We ran r²SCAN on an O atom (bonded to 2 In, 1 Ga and 1 Zn; 3.39 Å from the defect) at interstitial H (charge -1; as a hydroxyl; nearest metals Zn at 2.6 Å, Ga at 2.7 Å, In at 2.7 Å, Zn at 2.8 Å and Ga at 2.8 Å) in amorphous InGaZnO4 (remark: such values missed their lab check; a learned potential made the glass; metals trap two of the electrons, and in HSE06 such forms are almost never as stable as charge +1) and found that its electric quadrupole coupling constant C_Q of the O-17 nucleus is -2.71 MHz and its EFG tensor asymmetry is 0.44.